DFT results

## tetragonal TlHg2LiS4 (I-42m)
PET-MAD-S 1.6 (machine-learned potential) results
formation energy per atom: -0.52 eV atom⁻¹